DFT results

| Compound | Symmetry | Method | Result |
|---|---|---|---|
| Ba5Ho8Mn4O21 | I4/m, no. 87 | r2SCAN+U shifted to the HSE06 gap | n(E ⊥ c) at 589 nm 2.05; refractive index n in the crystallographic c direction at λ = 589 nm 2.02 |
| Rb2ZnGe | Cmcm, no. 63 | r2SCAN shifted to the HSE06 gap | refractive index in the long-wavelength limit 2.99; high-frequency dielectric constant ε_∞ 8.95; refractive index at a wavelength of 589 nm 4.55; birefringence Δn at long wavelengths 0.562; birefringence (λ = 589 nm) 1.709; direct absorption edge (α = 1 μm⁻¹) 0.99 eV |